Computed values

formula & space group & theory & volume [Å³/atom] \\
\hline
Pt$_{6}$Fe$_{7}$ & No. 166 & DFT-r2SCAN & 13.5 \\
GdNiGa3 & I4mm & DFT-r2SCAN & 17.5 \\